r2SCAN run on HfTiN2 (R-3m, #166), Mn_i (remark: with the framework broken) finished: binding energy (BE) of one additional Mn atom = -5.62 eV
r2SCAN run on cubic lutetia, Mn_i finished: binding energy (BE) of one additional Mn atom = -5.39 eV, effective volume of one added manganese atom = 7.4 Å³, Mn-induced change in net cell magnetic moment (one atom added) = 3 μ_B